Calculated properties

[DFT (PBEsol)] SiO2(101) (α-cristobalite, 4.9 single silanols/nm²), band of the bend of OH bonded to Si (mixed with the Si-O stretch of OH bonded to Si; motion of the slab's own bonds; the higher in wavenumber of 2 such; one mode per cell) at the reacting site before the step O-HfCl3* + glycol → O-HfCl2(OCH2CH2OH)* + HCl (earlier: HfCl4 binds at O-H and loses Cl as HCl), in-plane cell area of 1.6 nm² (remark: such values missed their lab check in r2SCAN+rVV10): vibrational frequency in the harmonic approximation = 982 cm^-1